Calculated properties

Crystal & Symmetry & Case & Functional & Remark & E_f [eV] \\
\hline
MgAg6Al & P4/mmm & neutral Ag vacancy (site 1 of 2), 32-atom cell, from the pure elements & PBEsol & - & 0.95 \\
Na2B2Se7 & No. 2 & neutral interstitial oxygen, 44-atom cell, from the pure elements & r2SCAN & - & -1.33 \\
Hf3InN & No. 63 & neutral hafnium vacancy (14-fold site), 30-atom cell, from the pure elements & r2SCAN+D3(BJ)-ATM & doubtful: it includes the strain energy of another functional's geometry & 2.69 \\
YAg4Al8 & C2/m & neutral Al vacancy (12-fold site), 26-atom cell, from the pure elements & r2SCAN & - & 0.13 \\
VCr4Al & No. 216 & neutral vanadium vacancy, 24-atom cell, from the pure elements & MS0 & - & 4.79 \\
W2B3 & No. 44 & neutral tungsten vacancy (10-fold site), 25-atom cell, B-rich & r2SCAN & - & 1.34 \\
Pd3Au3Ag & No. 176 & neutral gold-on-palladium antisite defect, 28-atom cell, from the pure elements & r2SCAN+SOC & doubtful: it includes the strain energy of another functional's geometry & -0.08 \\
Pd5CuAl6 & No. 10 & neutral palladium-on-aluminum antisite defect (8-fold site), 24-atom cell, from the pure elements & vdW-DF-cx & doubtful: it includes the strain energy of another functional's geometry & 0.32 \\
Cd3Hg2ZnTe6 & Pm & neutral Hg vacancy (site 2 of 2), 24-atom cell, from the pure elements & PBEsol & - & 1.75 \\
Ti2NbSn & No. 225 & neutral titanium vacancy, 32-atom cell, from the pure elements & PET-MAD-S 1.6 (machine-learned potential) & - & 1.81 \\
Cd3Zn3S4Te2 & No. 8 & neutral cadmium vacancy (site 3 of 3), 36-atom cell, from the pure elements & r2SCAN+D4+SOC & doubtful: it includes the strain energy of another functional's geometry & 3.29 \\
Cs2SrPb2Se4 & No. 12 & neutral selenium-on-lead antisite defect, 27-atom cell, from the pure elements & MACE-MPA-0 (machine-learned potential) & - & 1.25 \\
Sr3Pd4Bi2Sb2 & P-3m1 & neutral Pd vacancy (8-fold site), 44-atom cell, from the pure elements & rev-vdW-DF2 & doubtful: it includes the strain energy of another functional's geometry & 0.30 \\
ordered Sc2Hf0.5Ti0.5O5 & No. 8 & neutral scandium vacancy (site 3 of 4), 48-atom cell, from the pure elements & r2SCAN+D3(BJ) & - & 15.23 \\
Ti2Ru2NiAl & P3m1 & neutral Ru vacancy (next to 3 Al, 3 Ni, 3 Ru and 5 Ti), 36-atom cell, from the pure elements & MACE-MPA-0 (machine-learned potential) & - & 1.75 \\
Zr2MnIr2NiAl2 & No. 115 & neutral aluminum-on-manganese antisite defect, 32-atom cell, from the pure elements & PBEsol & - & -0.02 \\
silicon sesquitelluride (Si2Te3) & - & neutral silicon vacancy (4-fold site) in a sheet, 30-atom cell, Si-rich & r2SCAN & - & 0.30 \\
Ba5Ge2Bi & I4/mcm & neutral Ba interstitial, 32-atom cell, from the pure elements & PET-MAD-S 1.6 (machine-learned potential) & - & 1.83 \\
In5GaAs6 & P3m1 & neutral In vacancy (site 4 of 5), 36-atom cell, from the pure elements & LDA & doubtful: it includes the strain energy of another functional's geometry & 3.51 \\
CaMg4Rh & Pmma & neutral Mg vacancy (5-fold site), 24-atom cell, from the pure elements & HSE06 & doubtful: it includes the strain energy of another functional's geometry & 1.42 \\
K2Pb2Ge2O7 & No. 147 & neutral oxygen vacancy (2-fold site), 26-atom cell, from the pure elements & SOGGA & - & 3.36 \\
TiPt3Se8 & No. 164 & neutral interstitial fluorine, 36-atom cell, from the pure elements & r2SCAN+D3(BJ) & - & -1.92 \\
PdGeSe4 & - & neutral germanium vacancy in a sheet, 36-atom cell, from the pure elements & PBEsol & - & 3.16 \\
TiCoAl & Cmcm & neutral Ti-on-Al antisite, 36-atom cell, from the pure elements & r2SCAN & - & 0.96 \\